We ran r2SCAN on the (110) surface of Heusler TiPd2Sn (Fm-3m) (4.5 Å film) and found that its surface energy is 1.29 J/m².

When a (112̄0)-oriented B₃P₂As surface (#156) (film 9.8 angstroms in thickness) is calculated with SCAN (remark: doubtful: it includes the strain energy of another functional's geometry), the surface energy is 1.89 J/m².

We ran PBEsol+D3(BJ) on the (001) surface of ZnAs2 (P43212) (19.3 Å film) (remark: doubtful: it includes the strain energy of another functional's geometry) and found that its surface energy is 0.65 J/m².

When the (001) surface of MgBi2O6 (P42/mnm) (14.7 Å film) is calculated with HSE06, the surface energy is 1.54 J/m².

We ran PBEsol on the (100) surface of CaO3 (Aea2) (11.3 Å film) and found that its surface energy is 0.56 J/m².

When a (101)-oriented Zr₂N₂O surface (#139) (film 3.8 angstroms in thickness) is calculated with r2SCAN+D3(BJ)-ATM+SOC (remark: doubtful: it includes the strain energy of another functional's geometry), the surface energy is 1.07 J/m².

We ran r2SCAN on a (001)-oriented La₅PSe₄ surface (#139) (film 15.0 angstroms in thickness) and found that its surface energy is 0.61 J/m².

We ran HISS+SOC on the (0001) surface plane of scandium(III) telluride (Sc₂Te₃) (#167) (film 9.9 angstroms in thickness) (remark: doubtful: it includes the strain energy of another functional's geometry) and found that its surface energy is 0.07 J/m².

When the (11-20) surface of BaGaGeH (P3m1) (10.8 Å film) is calculated with LDA (remark: doubtful: it includes the strain energy of another functional's geometry), the surface energy is 0.88 J/m².

When a (112̄0)-oriented La₂PtPd surface (#166) (film 8.4 angstroms in thickness) is calculated with HSE06 (remark: doubtful: it includes the strain energy of another functional's geometry), the surface energy is 0.94 J/m².

We ran optB88-vdW on a (110)-oriented MoGaO₄ surface (#109) (film 6.9 angstroms in thickness) (remark: doubtful: it includes the strain energy of another functional's geometry) and found that its surface energy is 1.10 J/m².

When a (101)-oriented LaAuO surface (#129) (film 14.1 angstroms in thickness) is calculated with MS-PBEl (remark: doubtful: it includes the strain energy of another functional's geometry), the surface energy is 0.52 J/m².

When the (110) surface of TaWMo (I4mm) (13.5 Å film) is calculated with HISS+SOC (remark: doubtful: it includes the strain energy of another functional's geometry), the surface energy is 3.55 J/m².

We ran PET-OMAD-S (machine-learned potential) on a (110)-oriented Ba₃Mg₄La surface (#123) (film 5.9 angstroms in thickness) and found that its surface energy is 0.36 J/m².

We ran vdW-DF-cx on a (112̄0)-oriented TiNbMo₂N₄ surface (#187) (film 5.7 angstroms in thickness) (remark: doubtful: it includes the strain energy of another functional's geometry) and found that its surface energy is 3.01 J/m².

When a (101̄0)-oriented MnHfF₆ surface (#148) (film 6.7 angstroms in thickness) is calculated with CHGNet 0.3.0 (machine-learned potential), the surface energy is 0.29 J/m².